Simulation summary

GGA-PBEsol predicts that O3-type CrNaS2 has a mean electron mass of 0.81 m_e.
HSE06 gives PbCdO2 (P21/m, no. 11) a calculated smallest direct gap of 1.865 eV.
WC predicts that Fe9PtNi2 (P4/mmm) (at 5 GPa) has a calculated band gap of 0.00 eV.
MACE-MPA-0+D3(BJ) (machine-learned potential) predicts that Ga3ScO6 (R3, no. 146) has an elastic constant C44 of 71.44 GPa.
GGA-PBEsol gives MgCd2ZnS4 (P3m1) (+1% uniaxial strain along [1-100]) a mean electron mass of 0.17 m_e.
AM05 predicts that AlIn2YO6 (R3, no. 146) (+1.6% axial strain along [0001] at fixed cross-section) has a hole mass (harmonic mean over directions) of 2.248 m_e, an energy relative to the unstrained cell of 1.982 meV/atom and a uniaxial stress, positive in tension of 3.727 GPa.
HSE06@PBE gives CdMg2Cl6 (C2/m, no. 12) a calculated band gap of 5.51 eV.
LDA gives Mg4CBr4 (I4/mmm, no. 139) (remark: doubtful) a hole mass (harmonic mean over directions) of 0.351 m_e.
GGA-PBEsol predicts that a 2D sheet of ordered Hf0.5Zr0.5Se2 (uniaxial ΔL/L0 = -1.2% along the in-plane direction orthogonal to a shortest lattice vector) has an energy relative to the unstrained cell of 1.324 meV/atom and a uniaxial stress, positive in tension of -0.819 N/m.
GGA-PBE gives AlNiCoTi (P4mm, no. 99) a density of states within about 0.2 eV of the Fermi level of 0.799 states/eV per atom, a mean Fermi velocity of 2.666 10⁵ m/s, a spin polarisation near the Fermi level of 8.29 % and a largest spin moment on one atom of 0.714 μB.
GGA-PBEsol predicts that Zn2Hg3CdO6 (P3m1, no. 156) (pressurized to 9 GPa) has a volume of 13.8 Å³/atom.
GGA-PBE predicts that GaIn2As3 (P63mc, no. 186) (ε_biax = +1% in the (0001) plane) has a lattice constant a of 4.306 Å, a lattice constant c of 21.02 Å, a density of 5.156 g/cm³, a mean distance to the nearest neighbour of 2.598 Å, a shortest distance from As to its first shell of neighbours of 2.507 Å and a longest distance from As to its first shell of neighbours of 2.690 Å.